Simulation summary

- O vacancy with added F near the interface of amorphous Al2O3 on β-Ga2O3(-201), 1.0 angstroms inside the Al2O3 (amorphous) from interface 2: HISS (remark: one site in one model; a lower structure may be missing; not checked against measurements) passivation reaction energy (negative if exothermic) exchanging atoms with F2 molecules (Fermi level at mid-gap of β-Ga2O3) -3.83 eV, passivation reaction energy (negative if exothermic) from HF, releasing 1/2 H2 (Fermi level at mid-gap of β-Ga2O3) -0.79 eV
- defect complex of Al_In and F near the interface of amorphous HfO2 on amorphous In2O3, 3.0 angstroms inside the In2O3 (amorphous) from interface 1: r2SCAN (remark: one site in one model; includes a wider rearrangement of the stack; not checked against measurements) reaction energy for defect passivation using F2 molecules as source or sink of atoms, Fermi level at the middle of the amorphous In2O3 band gap (exothermic negative) -2.64 eV, passivation reaction energy at the midgap Fermi level of amorphous In2O3, HF consumed and 1/2 H2 formed (negative if exothermic) 0.18 eV